First-principles data

Within HISS, La2Au3Al4Ge (P-4m2) is found to have a density of states within about 0.4 eV of the Fermi level of 0.301 states/eV per atom. Within r2SCAN+SOC, Ga<sub>6</sub>VTi<sub>5</sub> (Immm) is found to have a density of states within about 0.4 eV of the Fermi level of 0.605 states/eV per atom. Cu12As4PS15 (Cm) was studied in r²SCAN, where its density of states within about 0.4 eV of the Fermi level equals 0.254 states/eV per atom. Within GGA-PBEsol, USeTe (Pnma) is found to have a density of states within about 0.4 eV of the Fermi level of 2.081 states/eV per atom, a spin polarisation near the Fermi level of 92.36 % and a largest spin moment on one atom of 1.919 μB. Within OFR2, Y4Au3Al (Pmm2) is found to have a density of states within about 0.4 eV of the Fermi level of 0.833 states/eV per atom. Within r2SCAN+rVV10, a Mg-on-Mn substitution in InMnMoC (P-3m1) (1/8 substitution) is found to have a density of states within about 0.4 eV of the Fermi level of 0.471 states/eV per atom, a spin polarisation near the Fermi level of -4.52 %, a net spin moment of the cell of 15.44 μB and a largest spin moment on one atom of 2.643 μB. A neutral vacant W site (8-fold site) in PdW<sub>4</sub>Ta<sub>5</sub> (P4/mmm) (40-atom simulation cell) was studied in GGA-PBEsol, where its density of states within about 0.4 eV of the Fermi level equals 0.832 states/eV per atom. A Sb-on-Al substitution in CsCl-type AlRu (25% Sb-doped) was studied in rev-vdW-DF2, where its density of states within about 0.4 eV of the Fermi level equals 0.473 states/eV per atom. Bi substituting for As in CaPd2PAs (I4mm) (1 in 9) was studied in GGA-PBEsol, where its density of states within about 0.4 eV of the Fermi level equals 0.396 states/eV per atom. Al<sub>2</sub>PdPtLa (P4/nmm) was studied in HSE, where its density of states within about 0.4 eV of the Fermi level equals 0.566 states/eV per atom. Within HSE12s, a Mo-on-W substitution in Rh<sub>9</sub>WSc<sub>2</sub> (P4/mmm) (1/4 substitution) is found to have a density of states within about 0.4 eV of the Fermi level of 0.557 states/eV per atom. A Zn-on-In substitution (next to 3 S and 3 Se) in In<sub>4</sub>Se<sub>3</sub>S<sub>2</sub> (C2/m) (1/12 substitution) was studied in r2SCAN+SOC, where its density of states within about 0.4 eV of the Fermi level equals 0.209 states/eV per atom. A Cu-on-Rh substitution in Rh<sub>4</sub>MgSr (F-43m) (25% Cu-doped) was studied in HSE12, where its density of states within about 0.4 eV of the Fermi level equals 0.544 states/eV per atom. Within r2SCAN+D3(BJ), Ga<sub>2</sub>IrLa<sub>5</sub> (Pbam) is found to have a density of states within about 0.4 eV of the Fermi level of 0.967 states/eV per atom. A neutral vacant Ti site (site 4 of 4) in Ti<sub>4</sub>GeSb<sub>7</sub> (Pm) (24-atom simulation cell) was studied in HSE, where its density of states within about 0.4 eV of the Fermi level equals 0.366 states/eV per atom. Within vdW-DF, ReSnS<sub>3</sub>Se (C2/m) is found to have a density of states within about 0.4 eV of the Fermi level of 0.255 states/eV per atom. W3SeS (Cmcm) was studied in OFR2, where its density of states within about 0.4 eV of the Fermi level equals 0.731 states/eV per atom. A Ni-on-Ir substitution in D019 Ir<sub>3</sub>W (1/18 substitution) was studied in r²SCAN, where its density of states within about 0.4 eV of the Fermi level equals 0.574 states/eV per atom. Within optB88-vdW, a Bi-on-Sb substitution (5-fold site) in Pd<sub>4</sub>MgSr<sub>2</sub>Sb<sub>3</sub> (P-4m2) (6.67% Bi-doped) is found to have a density of states within about 0.4 eV of the Fermi level of 0.446 states/eV per atom. Within r2SCAN+rVV10, Cu<sub>7</sub>Ag<sub>2</sub> (C2/m) is found to have a density of states within about 0.4 eV of the Fermi level of 0.285 states/eV per atom. Within MVS, Mg3TiCoRh3 (I212121) is found to have a density of states within about 0.4 eV of the Fermi level of 0.608 states/eV per atom. Al substituting for Ge in Sc4GeS2 (P21/m) (1 in 4) was studied in r²SCAN, where its density of states within about 0.4 eV of the Fermi level equals 0.610 states/eV per atom. CuNi<sub>2</sub>RuFe<sub>2</sub> (C2) was studied in r²SCAN, where its density of states within about 0.4 eV of the Fermi level equals 0.854 states/eV per atom, its spin polarisation near the Fermi level equals -15.43 % and its largest spin moment on one atom equals 3.115 μB. A neutral Al vacancy (site 3 of 4) in Al (P31m) (54-atom cell) was studied in GGA-PBEsol, where its density of states within about 0.4 eV of the Fermi level equals 0.451 states/eV per atom. Within HSE, a W-on-Hf substitution in Al<sub>4</sub>ZnNi<sub>2</sub>Hf (I4/mmm) (1/4 substitution) is found to have a density of states within about 0.4 eV of the Fermi level of 0.237 states/eV per atom. A neutral Sn self-interstitial in Sn<sub>2</sub>Zn<sub>2</sub>Ba<sub>3</sub> (C2/m) (28-atom simulation cell) was studied in r²SCAN, where its density of states within about 0.4 eV of the Fermi level equals 0.539 states/eV per atom. Within HISS, a Ge-on-As substitution (next to 3 Mo and 1 Nb) in NbMoAs<sub>3</sub> (C2/m) (1/18 substitution) is found to have a density of states within about 0.4 eV of the Fermi level of 0.310 states/eV per atom. Within GGA-PBEsol, a neutral Ir antisite on the Si site (next to 3 Ir) in Ir<sub>2</sub>Ca<sub>3</sub>Si<sub>4</sub> (C2/m) (27-atom simulation cell) is found to have a density of states within about 0.4 eV of the Fermi level of 0.473 states/eV per atom. Within HISS, a neutral Ca-on-Mg antisite (site 3 of 3) in CaMg5Sc4 (P4/mmm) (40-atom cell) is found to have a density of states within about 0.4 eV of the Fermi level of 0.704 states/eV per atom. Within TM, BaNi4Ga6 (P-6m2) is found to have a density of states within about 0.4 eV of the Fermi level of 0.428 states/eV per atom. A neutral Fe antisite on the Co site (next to 4 B, 3 Co, 5 Fe and 3 Ni) in NiCo<sub>4</sub>Fe<sub>3</sub>B<sub>4</sub> (Cmm2) (36-atom simulation cell) was studied in HSEsol, where its density of states within about 0.4 eV of the Fermi level equals 0.245 states/eV per atom, its spin polarisation near the Fermi level equals -7.49 %, its net spin moment of the cell equals 44.37 μB and its largest spin moment on one atom equals 2.982 μB. La2Zn4SnGe3 (P-4m2) was studied in rev-vdW-DF2, where its density of states within about 0.4 eV of the Fermi level equals 0.426 states/eV per atom.